Calculated properties

With rev-vdW-DF2, we obtain for CHOH* on Ir(211) at an acac precoverage of 1.6 nm⁻² (1.82 nm² cell, acac: acetylacetonate) (remark: the layer has a lower arrangement that the search missed; the search may have missed a lower arrangement of the layer) a minimum adsorbate–surface C–Ir distance of 2.09 Å, an intramolecular C–H bond length of the adsorbed species of 1.10 Å, an intramolecular C–O bond length of the adsorbed species of 1.36 Å and an intramolecular O–H bond length of the adsorbed species of 0.99 Å.